{"compound": "Hf2ZrTiN4", "space_group": "No. 156", "method": "PET-OMAD-S (machine-learned potential)", "stiffness matrix element C44 [GPa]": 126.0, "ν (Hill average)": 0.255, "longitudinal wave velocity of the polycrystalline aggregate [km/s]": 6.496, "polycrystalline transverse sound velocity [km/s]": 3.725, "θ_D from the mean sound velocity [K]": 554.9}
{"compound": "TaTi2WMo2", "space_group": "No. 123", "method": "EAM (force field)", "stiffness matrix element C44 [GPa]": 107.7, "mixing enthalpy with respect to P4/mmm TaW3Mo2 and P4/mmm TaTi3Mo2 [meV/atom]": 98.56, "ν (Hill average)": 0.317, "longitudinal wave velocity of the polycrystalline aggregate [km/s]": 5.559, "polycrystalline transverse sound velocity [km/s]": 2.876, "θ_D from the mean sound velocity [K]": 376.3}
{"compound": "PbSnSSe", "space_group": "No. 166", "method": "DFT (PBEsol)", "stiffness matrix element C44 [GPa]": 50.71, "ν (Hill average)": 0.263, "longitudinal wave velocity of the polycrystalline aggregate [km/s]": 3.784, "polycrystalline transverse sound velocity [km/s]": 2.146, "θ_D from the mean sound velocity [K]": 239.9}
{"compound": "K2TeBr4", "space_group": "No. 139", "method": "hybrid DFT (HSE06)", "stiffness matrix element C44 [GPa]": 2.80, "ν (Hill average)": 0.285, "longitudinal wave velocity of the polycrystalline aggregate [km/s]": 2.181, "polycrystalline transverse sound velocity [km/s]": 1.195, "θ_D from the mean sound velocity [K]": 118.3}
{"compound": "ZrTi3C2S2", "space_group": "P3m1", "method": "PET-OMat-S (machine-learned potential)", "stiffness matrix element C44 [GPa]": 150.4, "ν (Hill average)": 0.211, "longitudinal wave velocity of the polycrystalline aggregate [km/s]": 8.195, "polycrystalline transverse sound velocity [km/s]": 4.960, "θ_D from the mean sound velocity [K]": 689.6}
{"compound": "SrPdCuAsSb", "space_group": "No. 129", "method": "PET-OMat-S (machine-learned potential)", "stiffness matrix element C44 [GPa]": 23.97, "ν (Hill average)": 0.363, "longitudinal wave velocity of the polycrystalline aggregate [km/s]": 3.839, "polycrystalline transverse sound velocity [km/s]": 1.781, "θ_D from the mean sound velocity [K]": 214.9}
{"compound": "W2Fe3P", "space_group": "No. 194", "method": "SevenNet-0 (machine-learned potential)", "stiffness matrix element C44 [GPa]": 49.08, "ν (Hill average)": 0.355, "longitudinal wave velocity of the polycrystalline aggregate [km/s]": 4.929, "polycrystalline transverse sound velocity [km/s]": 2.338, "θ_D from the mean sound velocity [K]": 341.2}
{"compound": "Mg2OS", "space_group": "I-42d", "method": "DFT (r2SCAN)", "stiffness matrix element C44 [GPa]": 56.54, "ν (Hill average)": 0.342, "longitudinal wave velocity of the polycrystalline aggregate [km/s]": 7.252, "polycrystalline transverse sound velocity [km/s]": 3.554, "θ_D from the mean sound velocity [K]": 468.8}
{"compound": "Cu15In4", "space_group": "No. 123", "method": "PET-MAD-S 1.6 (machine-learned potential)", "stiffness matrix element C44 [GPa]": 55.12, "ν (Hill average)": 0.355}
{"compound": "FeCo2Ni4", "space_group": "No. 160", "method": "EAM (force field)", "stiffness matrix element C44 [GPa]": 58.97, "ν (Hill average)": 0.320, "longitudinal wave velocity of the polycrystalline aggregate [km/s]": 5.439, "polycrystalline transverse sound velocity [km/s]": 2.798, "θ_D from the mean sound velocity [K]": 418.7}
{"compound": "RbK2OCl", "space_group": "P4/mbm", "method": "optB88-vdW", "stiffness matrix element C44 [GPa]": 10.58, "ν (Hill average)": 0.272, "longitudinal wave velocity of the polycrystalline aggregate [km/s]": 3.886, "polycrystalline transverse sound velocity [km/s]": 2.175, "θ_D from the mean sound velocity [K]": 238.6}
{"compound": "BaLu2O4", "space_group": "Fd-3m", "method": "DFT (PBEsol)", "stiffness matrix element C44 [GPa]": 49.52, "ν (Hill average)": 0.368}
{"compound": "Ta2Nb4Al7", "space_group": "R-3m", "method": "SevenNet-l3i5 (machine-learned potential)", "stiffness matrix element C44 [GPa]": 47.86, "highest Gamma-point phonon wavenumber of the calculated cell [cm⁻¹]": 584.2, "mixing enthalpy with respect to R-3m Ta6Al7 and R-3m Nb6Al7 [meV/atom]": -8.345, "ν (Hill average)": 0.334, "longitudinal wave velocity of the polycrystalline aggregate [km/s]": 5.772, "polycrystalline transverse sound velocity [km/s]": 2.882}
{"compound": "ZrTiPd", "space_group": "I4mm", "method": "MACE-MPA-0 (machine-learned potential)", "stiffness matrix element C44 [GPa]": 49.66, "ν (Hill average)": 0.362, "longitudinal wave velocity of the polycrystalline aggregate [km/s]": 4.801, "polycrystalline transverse sound velocity [km/s]": 2.230, "θ_D from the mean sound velocity [K]": 283.8}
{"compound": "NbPd8", "space_group": "No. 139", "method": "SevenNet-l3i5 (machine-learned potential)", "stiffness matrix element C44 [GPa]": 72.09, "ν (Hill average)": 0.369, "longitudinal wave velocity of the polycrystalline aggregate [km/s]": 4.814, "polycrystalline transverse sound velocity [km/s]": 2.191, "θ_D from the mean sound velocity [K]": 294.0}
{"compound": "Ti2CrZn", "space_group": "No. 123", "method": "PET-OMat-S (machine-learned potential)", "stiffness matrix element C44 [GPa]": 23.18, "ν (Hill average)": 0.374, "longitudinal wave velocity of the polycrystalline aggregate [km/s]": 5.267, "polycrystalline transverse sound velocity [km/s]": 2.366, "θ_D from the mean sound velocity [K]": 322.9}
{"compound": "ordered InAs0.25Sb0.75", "space_group": "No. 121", "method": "MACE-MPA-0 (machine-learned potential)", "stiffness matrix element C44 [GPa]": 25.89, "ν (Hill average)": 0.318, "empirically estimated Vickers hardness [GPa]": 2.655, "longitudinal wave velocity of the polycrystalline aggregate [km/s]": 3.491, "polycrystalline transverse sound velocity [km/s]": 1.802, "θ_D from the mean sound velocity [K]": 184.6}
{"compound": "MgZr3", "space_group": "No. 166", "method": "PET-MAD-S 1.6 (machine-learned potential)", "stiffness matrix element C44 [GPa]": 17.48, "ν (Hill average)": 0.398, "longitudinal wave velocity of the polycrystalline aggregate [km/s]": 3.952, "polycrystalline transverse sound velocity [km/s]": 1.626, "θ_D from the mean sound velocity [K]": 192.0}
{"compound": "Ti4GeN3", "space_group": "P63/mmc", "method": "MACE-MPA-0 (machine-learned potential)", "stiffness matrix element C44 [GPa]": 146.4, "ν (Hill average)": 0.240}
{"compound": "Zr2Sn", "space_group": "No. 129", "method": "MACE-MPA-0 (machine-learned potential)", "stiffness matrix element C44 [GPa]": 34.23, "ν (Hill average)": 0.367}
{"compound": "KSrBi", "space_group": "No. 129", "method": "DFT (LDA)", "stiffness matrix element C44 [GPa]": 3.57, "ν (Hill average)": 0.343, "longitudinal wave velocity of the polycrystalline aggregate [km/s]": 2.422, "polycrystalline transverse sound velocity [km/s]": 1.184, "θ_D from the mean sound velocity [K]": 114.0}
{"compound": "half-Heusler TaIrGe", "method": "DFT (PBEsol)", "stiffness matrix element C44 [GPa]": 101.2, "ν (Hill average)": 0.332, "longitudinal wave velocity of the polycrystalline aggregate [km/s]": 4.820, "polycrystalline transverse sound velocity [km/s]": 2.415, "θ_D from the mean sound velocity [K]": 309.7}
{"compound": "LiRhS2", "space_group": "No. 164", "method": "SOGGA", "stiffness matrix element C44 [GPa]": 35.62, "ν (Hill average)": 0.268, "longitudinal wave velocity of the polycrystalline aggregate [km/s]": 5.298, "polycrystalline transverse sound velocity [km/s]": 2.985, "θ_D from the mean sound velocity [K]": 400.2}
{"compound": "AgBiF4", "space_group": "No. 123", "method": "DFT (PBEsol)", "stiffness matrix element C44 [GPa]": 14.23, "ν (Hill average)": 0.365, "longitudinal wave velocity of the polycrystalline aggregate [km/s]": 3.919, "polycrystalline transverse sound velocity [km/s]": 1.807, "θ_D from the mean sound velocity [K]": 245.6}